Simulation summary

rhombohedral Ga4Ni2CoCa in R-3m by AM05 => computed band gap 0.00 eV